Computed values

formula & space group & system & functional & remark & result \\
\hline
ZrWMo$_{4}$N$_{6}$ & P3m1 & +2.4% axial strain in the [1$\bar{1}$00] direction & PET-MAD-S 1.6 (machine-learned potential) & - & energy relative to the unstrained cell 5.792 meV/atom; uniaxial stress, positive in tension 7.359 GPa \\
TiSn2S3Se3 & P3m1 & -0.75% biaxial strain in the (0001) plane & PET-OMat-S+D3(BJ) (machine-learned potential) & - & energy relative to the unstrained cell 1.042 meV/atom; mean in-plane stress, positive in tension -0.974 GPa \\
BaPbSn2O6 & P4/mmm & +1% uniaxial strain along [100] & GGA-PBEsol & - & energy relative to the unstrained cell 0.893 meV/atom; uniaxial stress, positive in tension 2.255 GPa \\
Pb$_{2}$Se$_{2}$VO$_{8}$Cl & P2$_{1}$ & sheared by +1.5% between the [010] and [100] axes & PET-OMat-S (machine-learned potential) & - & energy relative to the unstrained cell 0.305 meV/atom; shear stress 0.375 GPa \\
ZrTa3Nb4N8 & P3m1 & -0.5% biaxial strain in the (0001) plane & PET-MAD-S 1.6 (machine-learned potential) & - & energy relative to the unstrained cell 1.069 meV/atom; mean in-plane stress, positive in tension -3.225 GPa \\
Na$_{2}$Bi$_{2}$S$_{3}$Te & Cm & +1.6% axial strain in the [100] direction & PET-OMat-S (machine-learned potential) & - & energy relative to the unstrained cell 0.817 meV/atom; uniaxial stress, positive in tension 0.600 GPa \\
zinc-blende HfN & - & under biaxial strain of -2.4% in the (001) plane & PET-MAD-S 1.6 (machine-learned potential) & - & energy relative to the unstrained cell 12.81 meV/atom; mean in-plane stress, positive in tension -5.957 GPa \\
W2Ag & Fmmm & +1.5% uniaxial strain along [100] & EAM (force field) & - & energy relative to the unstrained cell 2.913 meV/atom; uniaxial stress, positive in tension 3.698 GPa \\
Zn$_{3}$S$_{2}$Se & Imm2 & under biaxial strain of -2% in the (010) plane & GGA-PBEsol & - & energy relative to the unstrained cell 7.351 meV/atom; mean in-plane stress, positive in tension -2.784 GPa \\
Pt$_{3}$Fe & Cmmm & under biaxial strain of +4.5% in the (001) plane & MEAM (force field) & - & energy relative to the unstrained cell 55.34 meV/atom; mean in-plane stress, positive in tension 13.21 GPa \\
BaPbTi$_{2}$O$_{6}$ & Pmm2 & +2% axial strain in the [001] direction & GGA-PBEsol & - & energy relative to the unstrained cell 0.625 meV/atom; uniaxial stress, positive in tension 0.842 GPa \\
HfSiC$_{2}$ & P3m1 & -1% axial strain in the [0001] direction & MACE-MPA-0 (machine-learned potential) & doubtful: it relaxed to a cell whose proportions differ from the given one's by over 8% & energy relative to the unstrained cell 0.550 meV/atom; uniaxial stress, positive in tension -1.464 GPa \\
tetragonal AgO & - & under biaxial strain of +3% in the (100) plane & GGA-PBEsol & - & energy relative to the unstrained cell 4.789 meV/atom; mean in-plane stress, positive in tension 2.157 GPa \\
ZnSiN2 & R3m & +1.5% biaxial strain in the (10-10) plane & r2SCAN+rVV10 & - & energy relative to the unstrained cell 5.402 meV/atom; mean in-plane stress, positive in tension 5.429 GPa \\
PdCo2NiO4 & P2/m & -1.5% biaxial strain in the (100) plane & GGA-PBE & - & energy relative to the unstrained cell 5.703 meV/atom; mean in-plane stress, positive in tension -5.877 GPa \\
In$_{3}$AlO$_{6}$ & R3 & biaxially strained by -3.6% in the (0001) plane, cell otherwise fixed & GGA-PBEsol & - & energy relative to the unstrained cell 48.55 meV/atom; mean in-plane stress, positive in tension -20.30 GPa \\
cubic pyrochlore Ca$_{2}$Nb$_{2}$O$_{7}$ & - & under biaxial strain of +0.5% in the (110) plane & GGA-PBEsol & - & energy relative to the unstrained cell 0.579 meV/atom; mean in-plane stress, positive in tension 1.558 GPa \\
Nb$_{2}$O$_{5}$ & Pbam & biaxially strained by +1.5% in the (001) plane, cell otherwise fixed & r²SCAN & - & energy relative to the unstrained cell 2.964 meV/atom; mean in-plane stress, positive in tension 1.873 GPa \\
SiSn & Pmma & -2.4% biaxial strain in the (001) plane, other dimensions held & PET-MAD-S 1.6 (machine-learned potential) & - & energy relative to the unstrained cell 13.78 meV/atom; mean in-plane stress, positive in tension -3.593 GPa \\
ScHf$_{3}$ & P6$_{3}$/mmc & +0.8% axial strain in the [0001] direction & PET-OMAD-S (machine-learned potential) & - & energy relative to the unstrained cell 0.522 meV/atom; uniaxial stress, positive in tension 0.988 GPa \\
WTe$_{2}$ & - & 2D sheet, biaxial in-plane strain ε = +2% & PET-OMAD-S (machine-learned potential) & - & energy relative to the unstrained cell 8.228 meV/atom; mean in-plane stress, positive in tension 1.822 N/m \\
Pd$_{2}$Ni$_{2}$SiGe$_{3}$ & Pm & biaxially strained by +3% in the (001) plane, cell otherwise fixed & SevenNet-l3i5 (machine-learned potential) & - & energy relative to the unstrained cell 21.63 meV/atom; mean in-plane stress, positive in tension 7.165 GPa \\
Pb2HfNbO6 & P4/mmm, No. 123 & (100) biaxial strain, ε = +2.25% & GGA-PBE & - & energy relative to the unstrained cell 14.11 meV/atom; mean in-plane stress, positive in tension 6.856 GPa \\
SiGe$_{5}$N$_{8}$ & Pm & biaxially strained by +1.6% in the (001) plane, cell otherwise fixed & GGA-PBEsol & - & energy relative to the unstrained cell 8.091 meV/atom; mean in-plane stress, positive in tension 7.091 GPa \\